We ran r²SCAN on r²SCAN+rVV10 geometries on intact adsorbed NF3 on pristine monoclinic HfO2(-111) (coverage = 0.76/nm2) (remark: at best metastable, as a reacted form is lower) and found that its change in the vacuum energy level from the adsorbate-free to the adsorbate-covered surface is -0.16 eV.